Calculated properties

* Y<sub>7</sub>Ni<sub>2</sub>Se<sub>2</sub> (space group Imm2, No. 44): r2SCAN density of states at the Fermi energy 0.65 per eV per atom
* La8CSe4S3 (space group R-3m): r2SCAN+rVV10 density of states at the Fermi energy 0.44 per eV per atom
* Ta<sub>4</sub>NiIr (space group I422, No. 97): r2SCAN density of states at the Fermi energy 0.88 per eV per atom
* AgPd<sub>3</sub>O<sub>6</sub> (space group Cmmm, No. 65): r2SCAN density of states at the Fermi energy 0.20 per eV per atom
* ZrZn<sub>2</sub> (space group P6/mmm, No. 191): r2SCAN density of states at the Fermi energy 0.69 per eV per atom
* TiNi4Ir (space group F-43m): r2SCAN density of states at the Fermi energy 0.72 per eV per atom
* Zr<sub>8</sub>In (space group I4/mmm, No. 139): r2SCAN density of states at the Fermi energy 0.96 per eV per atom
* Ba<sub>4</sub>BiP<sub>2</sub> (space group I-42d, No. 122): r2SCAN+rVV10 density of states at the Fermi energy 0.95 per eV per atom
* Fe<sub>3</sub>NiAl<sub>4</sub> (space group P2/m, No. 10): r2SCAN density of states at the Fermi energy 0.39 per eV per atom
* HfMoGe (space group Pnma, No. 62): r2SCAN density of states at the Fermi energy 0.36 per eV per atom
* CaAg2In3 (space group Immm): r2SCAN density of states at the Fermi energy 0.40 per eV per atom
* TiCuGaAl (space group Pmmm, No. 47): r2SCAN density of states at the Fermi energy 0.40 per eV per atom